Calculated properties

Q: What does DFT (PBEsol) give for In4NAs3 in R3m, No. 160 (remark: without LO-TO splitting)?
A: The highest zone-center phonon frequency is 485 cm-1.

Q: What does DFT (r2SCAN) give for ScGaAl2N4 in P3m1, No. 156 (-1% strain applied along the [0001] axis)?
A: The mean transverse strain is 0.262 %.

Q: What does DFT-LDA give for ZnTe in P-3m1, No. 164?
A: The calculated smallest direct gap is 0.847 eV.
When ZnTe (F-43m) is measured, the band gap is 2.26 eV (bulk).

Q: What does hybrid DFT (HSE06) give for MgCdS2 in P4/mmm, No. 123?
A: The lowest optical phonon at the zone centre (negative if imaginary) is 82.72 cm⁻¹.

Task: estimate the PET-MAD-S 1.6+D3(BJ) (machine-learned potential) result for ZnHg7SSe7 in P3m1, No. 156.
Answer: bulk modulus 51 GPa

Q: What does PET-MAD-S 1.6 (machine-learned potential) give for Cs2SeF2Br2Cl2 in Fmmm, No. 69?
A: The formation energy is -1.6 eV/atom.

Q: What does PET-OMAD-S (machine-learned potential) give for ZrNb2Al in P4/mmm, No. 123?
A: The elastic constant C44 is 51.40 GPa, the Poisson's ratio (Hill average) is 0.312, the longitudinal speed of sound in a polycrystal is 5.181 km/s, the transverse speed of sound in a polycrystal is 2.707 km/s and the elastic Debye temperature is 342.0 K.

Task: estimate the hybrid DFT (HSE06) result for Si3C2 in Cm, No. 8 (biaxial ε∥ = +0.8%, (001) plane).
Answer: volume 12 Å³/atom

Task: estimate the AM05 result for ZrTi2Pd3Zn6 in Imm2, No. 44 (remark: doubtful: it includes the strain energy of another functional's geometry).
Answer: formation energy -0.4 eV/atom

Q: What does B3PW91 give for LaMnSbO6 in P312, No. 149 ((10-10) in-plane biaxial strain of -3%, no out-of-plane cell relaxation)?
A: The calculated band gap is 4.4 eV.

Task: estimate the r²SCAN-L result for Ga2AlPSb2 in P3m1, No. 156 (-1.5% strain applied along the [1-100] axis).
Answer: density of states within about 0.2 eV of the Fermi level 0.032 states/eV per atom

Q: What does DFT (PBEsol) give for WMo4 in C2/m?
A: The density of states within about 0.2 eV of the Fermi level is 0.607 states/eV per atom.